{"formula": "GaO", "sg": "Imm2", "case": "-0.5% uniaxial strain along [010]", "xc": "HSE", "calculated smallest direct gap [eV]": 2.845}
{"formula": "GeS2", "sg": "P42/nmc", "case": "+2.4% shear strain between [100] and [001]", "xc": "rev-vdW-DF2", "calculated smallest direct gap [eV]": 1.043}
{"formula": "BiCsF6Zn", "sg": "P312", "case": "(10-10) biaxial strain, ε∥ = -1.5%, ε⊥ = 0", "xc": "r²SCAN", "calculated smallest direct gap [eV]": 5.242}
{"formula": "AuClCs3I2Rb", "sg": "Pm", "xc": "rev-vdW-DF2", "calculated smallest direct gap [eV]": 3.371}
{"formula": "ZnTe (zinc telluride)", "sg": "P6422", "case": "uniaxially strained by -0.8% along [1-100]", "xc": "HSE", "calculated smallest direct gap [eV]": 1.400, "experimental value": "unstrained ZnTe (sphalerite, F-43m): band gap = 2.25 eV (at Γ)"}
{"formula": "K2PdSe2", "sg": "Immm", "xc": "HSE", "calculated smallest direct gap [eV]": 2.344}
{"formula": "In2Mg3O6", "sg": "R3m", "xc": "LDA", "calculated smallest direct gap [eV]": 1.504}
{"formula": "Mg4SSe3", "sg": "Pm-3m", "case": "+0.8% uniaxial strain along [110]", "xc": "r²SCAN", "calculated smallest direct gap [eV]": 2.509}
{"formula": "CdMgSTe", "sg": "Pm", "case": "sheared by +5.4% between the [001] and [010] axes", "xc": "MGGAC", "calculated smallest direct gap [eV]": 2.056}
{"formula": "Li2PbF6 (lithium hexafluoroplumbate(IV))", "sg": "P-31m", "xc": "HSE", "calculated smallest direct gap [eV]": 5.345}
{"formula": "O8PtSSe", "sg": "Cm", "case": "(010) plane strained biaxially by +1.6%", "xc": "HISS", "calculated smallest direct gap [eV]": 4.623}
{"formula": "BeNaP", "sg": "P-6m2", "xc": "r²SCAN", "calculated smallest direct gap [eV]": 2.098}
{"formula": "RbTaAs2", "sg": "I-42d", "case": "on the lattice of KTaAs2", "xc": "HSE", "calculated smallest direct gap [eV]": 0.926}
{"formula": "AlB2N3", "sg": "P3m1", "case": "uniaxial ε_[11-20] = +1%, ε⊥ = 0", "xc": "M06-2X", "calculated smallest direct gap [eV]": 8.776}
{"formula": "Al2AsP", "sg": "P-4m2", "case": "under 4 GPa pressure", "xc": "MS1", "calculated smallest direct gap [eV]": 1.879}
{"formula": "Ge3O8Si", "sg": "P-4", "case": "(001) plane strained biaxially by +1.2%", "xc": "r2SCAN50", "calculated smallest direct gap [eV]": 10.11, "energy relative to the unstrained cell [meV/atom]": 0.606, "mean in-plane stress, positive in tension [GPa]": 0.515}
{"formula": "MgCd3S2Se2", "sg": "R3m", "case": "at 6 GPa", "xc": "LDA", "calculated smallest direct gap [eV]": 0.848}
{"formula": "K2GeSeTe", "sg": "P21/m", "xc": "HSE", "calculated smallest direct gap [eV]": 1.764}
{"formula": "RbZnSb", "sg": "P63/mmc", "case": "on the lattice of KZnSb", "xc": "HLE17", "calculated smallest direct gap [eV]": 0.784}
{"formula": "GeN8Si5", "sg": "F-43m", "case": "under 4 GPa pressure", "xc": "DD-r2SCANH", "calculated smallest direct gap [eV]": 5.573}
{"formula": "GeSnTe2", "sg": "Cm", "xc": "HSE", "calculated smallest direct gap [eV]": 0.497}
{"formula": "InGa4P4Sb", "sg": "R3m", "case": "on the lattice of InGa4As4Sb", "xc": "HSE", "remark": "doubtful", "calculated smallest direct gap [eV]": 0.212}
{"formula": "wurtzite ZnO", "sg": "P63mc", "xc": "HSEsol", "calculated smallest direct gap [eV]": 2.368, "experimental value": "band gap = 3.35 eV (wurtzite, 300 K, direct)"}
{"formula": "wurtzite aluminium nitride", "sg": "P63mc", "case": "(11-20) plane strained biaxially by -0.8%", "xc": "GGA-PBEsol", "calculated smallest direct gap [eV]": 4.129, "experimental value": "unstrained AlN (2H, P63mc): band gap = 6.2 eV (direct)"}